Simulation summary

- Hf3ScP4 in P3m1: r2SCAN density of states within about 0.2 eV of the Fermi energy 0.311 states/eV per atom
- NbRe in Cmmm: PBEsol density of states within about 0.2 eV of the Fermi energy 0.573 states/eV per atom, ⟨vF⟩ 7.194 10⁵ m/s